First-principles data

Q: What does HSEsol give for a sheet of h-BN (space group P63/mmc) (2 layers)?
A: The IP is 6.7 eV.

Task: estimate the r2SCAN+rVV10 result for tetragonal In3P2As (space group #119).
Answer: computed energy band gap 0.7 eV

Q: What does BEEF-vdW give for the neutral V_Li defect in argyrodite Li6PO5Cl (52-atom cell, from the pure elements) (remark: doubtful: it includes the strain energy of another functional's geometry)?
A: The E_f is 4.5 eV.

Q: What does r²SCAN give for the (010) surface of Sr2SbSnP (space group P21/m) (13.2 Å film)?
A: The surface energy σ is 0.6 J m-2.

Q: What does SevenNet-l3i5 (machine-learned potential) give for monoclinic Nb2Te (space group #12)?
A: The ΔE_f is -0.3 eV atom⁻¹.

Q: What does HSE give for the (110) face of tetragonal cadmium germanium nitride (CdGeN2) (space group #122) (3.5 Å film)?
A: The surface energy σ is 1.4 J m-2.

Task: estimate the r²SCAN result for the neutral La_Sc defect in hexagonal LaScNiP2 (space group #186) (30-atom cell).
Answer: mean outward displacement of first-shell atoms from the defect site 0.131 Å and max. displacement of host atoms 0.216 Å

Task: estimate the GGA-PBEsol result for tetragonal RuCo2Cu (space group #123).
Answer: cell length a 3.631 Å and lattice constant c 3.517 Å

Task: estimate the GGA-PBEsol result for the Ag_Mg defect (next to 4 Se) in trigonal MgCdSSe (space group #156) (1 in 8) (remark: doubtful: the moment doesn't fit the electron count, so bands are partly filled on this k-mesh).
Answer: computed largest E_g near the Fermi energy 1.175 eV and computed HOMO-LUMO gap 0.000 eV

Q: What does sX-LDA give for a 2D slab of germanium monotelluride (GeTe)?
A: The IP is 4.8 eV.

Task: estimate the HSE result for the S_Br defect in monoclinic Tl5F3Br2 (space group #12) (25% S).
Answer: computed largest E_g near the Fermi energy 1.636 eV and computed HOMO-LUMO gap 0.482 eV

Q: What does GGA-PBEsol give for MoCo2Pt (space group I-4m2)?
A: The ΔE_f is -0.1 eV atom⁻¹.

Q: What does HSE give for Sr2AgZn (space group P4/mmm)?
A: The computed energy band gap is 0.0 eV.

Task: estimate the rev-vdW-DF2 result for the Sc_Ta defect in monoclinic TaW4Mo (space group #11) (1 in 4).
Answer: DOS near E_F (about ±0.4 eV) 0.464 states/eV per atom

Task: estimate the GGA-PBEsol result for Ni substituting for Ru in Sc3RuAl2 (space group P4/mmm) (1 in 4) (remark: doubtful).
Answer: ΔE_sub 0.4 eV

Q: What does LDA give for the (010) surface of VCr5 (space group Cmmm) (18.0 Å film)?
A: The work function is 4.4 eV.

Q: What does r²SCAN give for monoclinic Cd5SSe2Te2 (space group #8)?
A: The cell length a is 14.65 Å, the lattice parameter b is 4.430 Å and the lattice constant c is 10.83 Å.

Task: estimate the HSE result for orthorhombic Ga2PSb (space group #26).
Answer: cell length a 4.079 Å, lattice parameter b 7.076 Å, lattice constant c 6.725 Å, volumetric mass density 4.998 g/cm^3, avg. NN distance r_NN 2.441 Å and average distance from Sb to its 4 nearest neighbors 2.624 Å

Q: What does SevenNet-l3i5 (machine-learned potential) give for Si substituting for Al in In2GaAlAs4 (space group R3m) (1 in 4)?
A: The ΔE_sub is 1.3 eV.

Q: What does r²SCAN give for the H_O defect (site 2 of 6) in monoclinic MgZnO2 (space group #6) (1 in 16)?
A: The ΔE_sub is 6.3 eV.

Task: estimate the r²SCAN result for the (010) surface of CsRbIn2O2 (space group Cm) (5.3 Å film) (remark: doubtful: the cells may differ in a second way, such as a distortion that only some of them made, so their differences needn't come from the stated change).
Answer: surface energy σ 0.3 J m-2

Task: estimate the GGA-PBEsol result for the neutral V_Se defect (site 1 of 2) in orthorhombic Tl2Cu2SnSe4 (space group #42) (36-atom cell, from the pure elements).
Answer: E_f 0.9 eV

Q: What does LDA give for a 2D slab of monoclinic Ta2W2S7Se (space group #8) (2 layers) (remark: doubtful)?
A: The IP is 6.0 eV.

Q: What does r²SCAN give for orthorhombic SrFe2NAs (space group #63)?
A: The DOS near E_F (about ±0.4 eV) is 0.711 states/eV per atom.